Simulation summary

With DFT (r2SCAN), we obtain for Na3LiCl2I2 [C2] a volumetric mass density of 2.507 g/cm^3, a mean nearest-neighbour distance of 2.597 angstrom, an a-axis lattice constant of 13.74 angstrom, a length of lattice vector b of 6.544 angstrom, a c-axis length of 6.473 angstrom and a β angle of the conventional unit cell of 114.2 deg.
With SevenNet-l3i5 (machine-learned potential), we obtain for manganese aluminum [Pm-3m] (+1% biaxial strain in the (111) plane) a ΔE vs. the undeformed cell of 1.932 meV atom⁻¹ and an average of the two in-plane principal stresses (tension taken as positive) of 2.344 GPa.
Calculations on intermetallic Ir2InAl [P4/mmm] with AM05 yield an average DOS within approximately ±0.2 eV of the Fermi level of 0.324 states/eV per atom and a ⟨v_F⟩ of 7.297 10⁵ m/s.
Calculations on As3PPd2Rb4 [Pm] with DFT (r2SCAN) (remark: doubtful) yield a conduction-band effective mass of 0.87 mₑ.
With PET-MAD-S 1.6 (machine-learned potential), we obtain for Au2SiS3 [Cc] a G_H of 14.48 GPa, a Young's modulus (Voigt–Reuss–Hill average) of 34.82 GPa, a Hill-averaged Poisson ratio of 0.202, a longitudinal sound velocity v_l (polycrystalline) of 2.439 km s⁻¹, a polycrystalline transverse sound velocity of 1.490 km s⁻¹ and a Debye temperature Θ_D from the average sound velocity of 174.8 K.
Calculations on ZrPdZn2 [Imm2] with N12 yield a theoretical band gap of 0.00 eV.
Calculations on the cesium indium chloride CsInCl2 [R-3m] (on the lattice of CsInBr2) with DFT (PBEsol) yield a lowest q = 0 optical phonon frequency ν_opt (minus sign if imaginary) of -30.09 1/cm, a mean clamped-ion dielectric constant of 3.189, an orientationally averaged refractive index in the long-wavelength limit of 1.786 and a birefringence Δn (n_e − n_o) of -0.065.
With PET-OMAD-S (machine-learned potential), we obtain for C3N2Zr6 [C2/m] a V/N of 13.5 A^3/atom.